Simulation summary

With DFT (r2SCAN), we obtain for Al3Nb [I4/mmm] (D0_22, constant P = −2 GPa, tension ∥ [100], other stress components relaxed, stress and strain relative to the hydrostatic reference) a bond distance r_Nb–Al (bond with the largest elongation, ε_tensile = 12.5%) of 3.071 angstrom.